- In₂AlGaSbAs₃ in Cm, no. 8: DFT-LDA B0 61 GPa
- ilmenite-type MgGeO₃, -2% strain applied along the [0001] axis: AM05 energy difference ΔE with respect to the unstrained lattice 3.515 meV/atom, σ_uniaxial (tensile > 0) -5.362 GPa
- NbZrC in P3m1, no. 156: DFT-LDA heat of formation -0.6 eV/atom
- rhombohedral LaAlO₃, -1.2% strain applied along the [11̄00] axis: GGA-PBEsol energy difference ΔE with respect to the unstrained lattice 0.609 meV/atom, σ_uniaxial (tensile > 0) -2.498 GPa